DFT results

1. Tl2V2O7 in P2_1/c: r2SCAN+U energy of formation -1.85 eV per atom
2. SnGeF6 in R-3: r2SCAN net moment 0.00 μB per atom
3. LiSi2N3 in Cmc2_1: HSE06 calculated least direct gap 6.97 eV
4. CuGaAl in F-43m: r2SCAN energy of formation -0.17 eV per atom
5. argutite (germanium dioxide): DD-r2SCANH with spin-orbit coupling calculated band gap 5.07 eV [experiment: band gap = 4.68 eV (rutile)]
6. monoclinic cadmium hydroxide, (100) face: r2SCAN surface energy 0.68 J/m²
7. Hf2SbN2 in C2/m: r2SCAN shear modulus 47 GPa, Young's modulus 123 GPa
8. Zn15Sn16GeO48 in R3: r2SCANh net moment 0.00 μB per atom
9. ZrTiRh in Amm2: r2SCAN energy of formation -0.56 eV per atom
10. Rh4Pd2Pt in R3m: r2SCAN (remark: the magnetic order is undecided) net moment 0.00 μB per atom
11. CsCl-type VRu, spin-unpolarized: r2SCAN shear modulus 86.2 GPa, Young's modulus 234 GPa
12. Ca23HgSb8(BO3)8 in P3: r2SCAN, without spin-orbit coupling, at 300 K density-of-states mass of the electrons 0.76 mₑ, density-of-states mass of the holes 3.39 mₑ
13. CsSc2Si2Te2 in P-3m1, (10-10) surface: r2SCAN surface energy 0.33 J/m²
14. Ti2WNi in Fm-3m, (331) face, spin-unpolarized: r2SCAN work function 4.22 eV
15. GaAsO3 in R-3: r2SCAN+rVV10 net moment 0.00 μB per atom
16. Cu2P in Fm-3m: r2SCAN shear modulus 50 GPa, Young's modulus 134 GPa
17. LiSrCaMg2AlN4 in P2_1/m: r2SCAN energy above competing phases 17 meV/atom
18. spinel nickel germanate: r2SCAN+U largest atomic moment 1.70 μB, magnetisation 0.00 T, lead of parallel spins over the best other order -3 meV per magnetic atom [experiment: ordered moment = 2.2 μB (cubic, for Ni, 4.2 K)]
19. Na3CuNb2Sb2O12 in P-1: r2SCAN shear modulus 38 GPa, Young's modulus 100 GPa
20. BiAs3O9 in Cc: HSE06 calculated band gap 4.59 eV
21. MgSbF5 in P2_1/c: r2SCAN energy of formation -3.02 eV per atom
22. Ta3Al in Pm-3n: PBEsol volume 17.1 Å³ per atom
23. YZr3N4 in P63mc: r2SCAN net moment 0.00 μB per atom
24. Hf2TiO6 in Pbcn, (311) surface: r2SCAN+U surface energy 1.32 J/m²
25. FeGa in P4/mmm, (101) surface, slab: large: r2SCAN adsorption energy of O by r2SCAN -0.13 eV
26. Li3CuGa2Al2Ge8N16 in P1: r2SCAN bulk modulus 170 GPa
27. Ag2CdGeSe4 in P-42m, neutral missing Ge atom (v_Ge): r2SCAN+rVV10 change of the net moment by a vacancy 0.00 μB
28. Sr2Si5N8 in Pmn21: r2SCAN density 3.91 g/cm³, energy above competing phases -48 meV/atom, cohesive energy 5.73 eV/atom
29. Ni4PtB3 in I4/mcm, (102) surface, no spin: r2SCAN (remark: perhaps lowered by a distortion) surface energy 1.67 J/m²
30. Li2Mg3HfW2O12 in R3, neutral missing O atom (v_O): r2SCAN+U change of the net moment by a vacancy 2 μB
31. CrNi14Si in Pmmm: r2SCAN volume 10.7 Å³ per atom
32. LuCuSe2 in C2/m: a fit to the RPA's screening (on r2SCAN's bands) inverse range of the screening 1.28 Å⁻¹